r2SCAN meta-GGA gives NiPdCu4 (P4/mmm) an interband contribution to ε_2 at 3 eV of 9.3 and an interband contribution to ε_2 at 5 eV of 6.0.

r2SCAN meta-GGA gives ScSn (I41/amd, no. 141) an average QTAIM charge of Sc of 1.39 e and an average QTAIM charge of Sn of -1.39 e.

r2SCAN+U+rVV10 gives CsCrGe2Cl8 (P-3, no. 147) a mean Bader basin volume V_Bader of Cs of 37.0 Å^3, a mean Bader basin volume V_Bader of Cr of 9.0 Å^3, a mean Bader basin volume V_Bader of Ge of 18.2 Å^3 and a mean Bader basin volume V_Bader of Cl of 29.5 Å^3.

r2SCAN meta-GGA predicts that La2Pt4In3Ge (P-4m2, no. 115) has a 4p-projected electron count per Ge site in the occupied bands of 2.8 and a germanium 4p band centre (filled states only, Fermi level at zero) of -3.25 eV.

r2SCAN meta-GGA predicts that Na3Cr3SnSe8 (R-3m, no. 166) has a volume of 22.5 A^3/atom.

r2SCAN meta-GGA predicts that BaIr2Zn3 (Cmcm, no. 63) has an elastic constant C11 of 119 GPa, an elastic constant C12 of 65.1 GPa, an elastic constant C13 of 60.2 GPa, an elastic constant C22 of 152 GPa, an elastic constant C23 of 104 GPa and an elastic constant C33 of 155 GPa.

r2SCAN meta-GGA predicts that Ta5Ru (C2/m, no. 12) has an average QTAIM charge of Ta of 0.27 e and an average QTAIM charge of Ru of -1.34 e.

r2SCAN meta-GGA gives Ca2Al3Sn (R-3m) an incompressibility of 56 GPa.